Simulation summary

compound, symmetry, system, theory, result
NaLiNb2O6, R3, "F at the O position (FO) (site 2 of 2), 16.7% F", DFT-PBEsol, lattice parameter along the a axis 5.250 angstrom; cell parameter along the c axis 15.07 angstrom; mean separation between the doped site and its nearest neighbour (NN) 2.144 angstrom; relative change in mean atomic volume 1.643 %
NaLiAg2Cl4, Pmm2, "Ca at the Li position (CaLi), 1 in 4", DFT-PBEsol, lattice parameter along the a axis 3.889 angstrom; length of lattice vector b 5.392 angstrom; cell parameter along the c axis 7.864 angstrom; mean dopant–neighbour distance over the 6 closest atoms 2.727 angstrom; relative change in mean atomic volume 3.750 %